| formula | symmetry | method | remark | magnetic moment [μB/atom] |
|---|---|---|---|---|
| CdMnTe2 (cadmium manganese telluride) | Pmm2, no. 25 | LDA | not the ground state | 1.25 |
| Zr2VAl3 intermetallic | R-3m, no. 166 | WC | - | 0.03 |